HF-induced splitting of the Si–N bond in a water-solvated silicon nitride cluster (Si(OH)3-NH2), no further explicit waters, etchant at 1 mol/L, associative path
functional: ωB97M-V/SMD//B3LYP-D4
remark: this method missed its lab check; ωB97M-V's Si-N barriers are far below those from measured etch rates
gas-phase electronic component of the free-energy barrier at 25 °C: 37.1 kJ mol⁻¹
contribution of implicit solvation to the free energy of activation at 25 °C: 2.0 kJ mol⁻¹
zero-point vibrational energy (ZPVE) contribution to the Gibbs energy of activation at 25 °C: -13.7 kJ mol⁻¹
thermal enthalpy term in the activation free energy at 25 °C: 3.9 kJ mol⁻¹
entropy correction (-TΔS) to the Gibbs activation energy at 25 °C: -9.4 kJ mol⁻¹

bcc Ta, interstitial helium (He_i) diffusion, path: the lowest for long-range travel
functional: DFT-PBEsol
migration barrier: 0.10 eV

a-InGaZnO (In:Ga:Zn = 10:1:1), O atom (bonded to 4 In; 3.11 Å from the defect) at interstitial H (charge -1; as H on metal; nearest metals In at 1.8 Å, Zn at 2.2 Å, In at 2.8 Å, In at 3.2 Å and In at 3.2 Å)
functional: DFT-r2SCAN
remark: such values missed their lab check; a learned potential made the glass; usually not the lowest form at this charge; includes a lasting rearrangement of the glass
¹⁷O NMR quadrupolar coupling parameter C_Q: 1.47 MHz
electric-field-gradient (EFG) asymmetry η: 0.54

CHOH adsorbed on the MeCp-precovered Ir(211) surface (1.6 MeCp/nm²), 1.82 nm² cell
functional: rev-vdW-DF2
remark: this method missed its lab check on clean surfaces; the clean surface's cell may differ in width
adsorption energy relative to that on the clean surface (positive = destabilized): -0.02 eV

4H-CSi, N_C–Be_Si pair, 4H polytype, charge 0, spin 1/2, on the hexagonal site of C and the hexagonal site of Si, about Cs symmetry, nucleus: Be with 2 C at 1.81 to 1.82 Å and 1 N at 1.89 Å, part of the defect, 2.22 Å from the atom with the most spin
functional: r2SCAN on HSE06 geometries
isotropic part of the beryllium-9 hyperfine coupling tensor: 4.54 MHz
dipolar hyperfine coupling constant T of ⁹Be (A∥ = a_iso + 2T): -1.50 MHz
local spin population from Voronoi analysis: 0.056 electrons

monoclinic O2Zr (P2_1/c, no. 14), Si_Zr–Ga_Zr pair, charge 0, spin 1/2, about C1 symmetry, nucleus: O with 1 O at 2.13 Å and 3 Zr at 2.16 to 2.22 Å, with the most spin
functional: DD-PBE0 on HSE06 geometries
remark: a lower, rearranged state exists
a_iso(¹⁷O): -78.5 MHz
A_dip(¹⁷O) (A∥ = A_iso + 2A_dip): -90.1 MHz
quadrupolar coupling constant χ of oxygen-17: -8.00 MHz
local spin population from Voronoi analysis: 0.560 electrons

wurtzite AlN, Mn_Al, charge +2, spin 1, about C3v symmetry, nucleus: N with 4 Al at 1.87 to 1.90 Å, 3.66 Å from the atom with the most spin, mean of 6 alike
functional: r2SCAN on HSE06 geometries
remark: in a test radical the isotropic part was over 25% off the all-electron value
¹⁴N isotropic hyperfine coupling constant: 0.45 MHz
dipolar hyperfine coupling T of ¹⁴N (A∥ = A_iso + 2T): 0.15 MHz

bare Co(0001), Co atom (in C11H10Co2O5; bonded to 5 C, and to 2 Co of the surface) of the adsorbed product of the step CCTBA → CO* + C11H10Co2O5* (CCTBA dissociates at its Co-C bond), coverage 1.19 per nm²
functional: RPBE ΔSCF on r2SCAN+rVV10 geometries
remark: its lab check passed, but had no case like this; the product may have lower forms; less sure for a transition metal in a compound
ΔEB(Co 2p3/2) relative to the substrate line: 0.82 eV

GaAlAs2 in the P-4m2 structure with 12.5% Zn occupancy of the Al sublattice (1.4×10²¹ cm⁻³), ordered alloy, periodic array of neutral dopants, at the undoped r2SCAN lattice, no spin-orbit coupling
functional: HSE06 on r2SCAN geometries
remark: not checked against measurements
ratio of free-hole concentration to dopant concentration: 1
calculated band gap Eg of the undoped host: 1.824 eV

a Ga vacancy near the interface of SiO2 on the polar faces of Al0.25Ga0.75N, 5.8 Å into the Al0.25Ga0.75N from interface 1, the metal face, (0001), of Al0.25Ga0.75N against SiO2, at a site bonded to 4 N
functional: HISS
remark: one site in one model; shallow levels aren't counted; the defect moves or rebonds away from this site; a broken-symmetry spin state
stable charge state at the VBM of Al0.25Ga0.75N: 4 e
stable charge state for the Fermi level at the Al0.25Ga0.75N conduction band minimum: -3 e

a-InGaZnO (In:Ga:Zn = 3:1:1), O atom (bonded to 4 In at 2.13 to 2.29 Å), defect-free, quenched sample 6
functional: DFT-r2SCAN
remark: such values missed their lab check; a learned potential made the glass
¹⁷O NMR quadrupolar coupling parameter C_Q: -3.24 MHz
electric-field-gradient (EFG) asymmetry η: 0.56

(0001) face of bare ruthenium, ordered monolayer of the phosphonic acid C7H9O3P (R-PO(OH)2 → RPO3H* + ½ H2, R = benzyl), 4.54 molecules per nm², 2 per cell
functional: rev-vdW-DF2
remark: this kind of calculation missed its lab check; such changes were mostly too negative
change in work function after coating (Δφ): -2.46 eV

amorphous In-Ga-Zn oxide (In:Ga:Zn = 3:2:1), O atom (neighbours Ga at 1.81 Å (which has 4 O), Zn at 2.00 Å (4 O), In at 2.08 Å (5 O); 2.46 Å from the defect) at an O vacancy (charge +2; the missing O was bonded to 1 In, 1 Ga and 1 Zn; nearest metals In at 2.2 Å, Ga at 2.5 Å, Zn at 2.7 Å, Zn at 2.7 Å and In at 3.5 Å)
functional: DFT-r2SCAN
remark: such values missed their lab check; a learned potential made the glass
¹⁷O NMR quadrupolar coupling parameter C_Q: 5.17 MHz
electric-field-gradient (EFG) asymmetry η: 0.29

zinc-blende AsGa, Va_As–S_As pair, net spin 1 μB at charge +1 and 0 μB at charge 0
functional: DFT-r2SCAN
remark: one charge is never the lowest (negative U); one vibration describes it poorly; such barriers missed their lab check, and real ones can be far lower
classical hole-capture energy barrier from the crossing of the configuration-coordinate curves, initial charge 0: 0.05 eV

SiO2 on Si0.75Ge0.25(110) biaxially strained to the Si lattice constant, O atom (bonded to 2 Si at 1.61 to 1.62 Å with an angle of 153°; 2.5 Å from the defect's centre; 4.9 Å into the amorphous SiO2 from the other interface) at an O vacancy (charge 0; 5.5 Å into the amorphous SiO2 from the interface) in a stack
functional: PBEsol ΔSCF on HSE06 geometries
remark: atoms' shifts narrowly missed their lab check; one small model of the interface
O 1s core-level shift relative to the same atom in the defect-free structure: -0.12 eV
initial-state term of ΔEB(O 1s) relative to the same atom in the defect-free model: 0.14 eV
contribution of final-state screening to the oxygen 1s XPS shift compared with the same atom without the defect: -0.26 eV

cubic Sc2O3 (Ia-3), vacancy of O, net spin 0 μB at charge 0 and 1 μB at charge -1
functional: DD-r2SCAN
ΔQ (0/-1): 1.49 amu^½ Å
largest atom displacement on changing charge state, 0/-1: 0.12 Å

baddeleyite-type HfO2, Li_i–La_Hf pair, charge +1, spin 1/2, about C1 symmetry, nucleus: O with 3 Hf at 2.03 to 2.13 Å, 2.74 Å from the atom with the most spin
functional: DD-PBE0 on HSE06 geometries
a_iso(¹⁷O): -4.06 MHz
A_dip(¹⁷O) (A∥ = A_iso + 2A_dip): -4.17 MHz
local spin population from Voronoi analysis: 0.022 electrons

a shorted capacitor of tetragonal (P4mm) KNbO3 (001) between Ir(001) electrodes, 16 cation planes thick, ending in NbO2 below and KO above, fcc Ir strained to fit the film, abrupt single-domain model, polarized toward the top interface
functional: r2SCAN+rVV10
remark: the same calculation in HSE06 missed its lab check; sensitive to the k-mesh; a band edge is near the Fermi level in r2SCAN+rVV10, so carriers may spill into the film
electron barrier Φe at the interface with negative bound polarization charge: 0.24 eV
electron barrier height for polarization directed toward the interface: 0.01 eV
hole injection barrier at the electrode from which the polarization points away: 1.74 eV
hole barrier Φh at the interface with positive bound polarization charge: 1.97 eV

Ge on Mo's site in amorphous MoN, mean over sites
functional: PBEsol on r2SCAN geometries
remark: not checked against measurements; a learned potential made the glass; other atoms move most in some hops; some hops end in hardly any well; sites were chosen for an easy hop of the host's atom
migration barrier into a neighboring Mo vacancy: 0.56 eV
difference in vacancy-mediated diffusion activation energy from Mo self-diffusion, taken as barrier difference less vacancy binding energy: -1.37 eV

breaking of the Ga-P bond in a cluster model of GaP, Ga(OH)2(H2O)-PH2, on reaction with HF in the aqueous phase, 3 further explicit waters, etchant at 1 mol/L, direct path with no adduct
functional: ωB97M-V/SMD//B3LYP-D4
remark: this method missed its lab check; includes the metal's uptake of water; the metal may hold too few waters
Gibbs free energy of the reactant complex relative to the separated reactants at 25 °C: -11.1 kJ mol⁻¹
ΔG‡ of the first step (H transfer) measured from the separated reactants at 25 °C: 43.5 kJ mol⁻¹
free energy of the intermediate with respect to the isolated reactants at 25 °C (bond unbroken, no new group on the metal center except water): 7.6 kJ mol⁻¹
Gibbs energy of the second transition state relative to the separated reactants (Ga-F forms, Ga-P breaks and H transfer, 25 °C): 34.7 kJ/mol
Gibbs free energy change from the separated reactants to the product complex at 25 °C: -30.6 kJ mol⁻¹

HfZrO4 (Pc), Si on Hf's site next to Sr on Hf's site, polar orthorhombic phase, Hf and Zr in alternate (001) planes, charge -1, spin 1/2, about C1 symmetry, nucleus: Zr with 7 O at 2.05 to 2.27 Å, 2.27 Å from the atom with the most spin
functional: PBEsol on HSE06 geometries
remark: this charge is never the stable one; the isotropic part is numerically unsure by about 3 MHz; the isotropic part lacks core polarization
a_iso(⁹¹Zr): 7.61 MHz

aqueous cleavage of the Si-N bond of Si(SiH3)2(NH2)-NHSiH3 (a cluster model of silicon-rich nitride) by water (helped by H3PO4), 3 further explicit waters, etchant at 1 mol/L, associative path
functional: ωB97M-V/SMD//B3LYP-D4
remark: this method missed its lab check
electronic energy of the fourth transition state (hydrogen transfer) relative to the isolated reactants: -83.0 kJ mol⁻¹
electronic energy of INT4 (adduct) relative to the separated reactants: -92.3 kJ mol⁻¹
relative electronic energy of the Si–O bond-breaking transition state TS5 (separated reactants as zero): -75.2 kJ mol⁻¹
electronic energy change from the separated reactants to the fifth intermediate (an adduct): -92.2 kJ mol⁻¹
electronic energy of the product complex relative to the isolated reactants: -90.7 kJ mol⁻¹

CoSi2, open step along [11-2] on the (111) surface, fluorite structure, unreconstructed, terrace ending in a whole Si-Co-Si layer, one layer high, from the vicinal (597) surface with terraces 13.2 Å wide, third lowest-energy edge termination in PBEsol at midway chemical potentials, whose least coordinated atom is Co with 4 neighbours, with 1 fewer Si atom per period than the crystal and its terraces would have
functional: DFT-PBEsol
drop in ledge energy per repeat length on geometry optimization: 170 meV
excess broken bonds over the flat terrace per repeat unit of the step edge (bond length ≤ 2.76 Å): 4
period along the step edge: 6.51 Å
step height h: 3.07 Å

rhombohedral Sb2Te3 (R-3m, no. 166), Er_Sb, with chemical potentials relative to the elements of 0 eV for Er and 0 eV for Sb
functional: r2SCAN+rVV10 with HSE06 band edges
remark: an unsure finite-size correction; the guest's 4f shell is frozen; not checked against measurements
defect formation energy at the valence band maximum (q = 0): -3.49 eV
midgap formation energy: -3.49 eV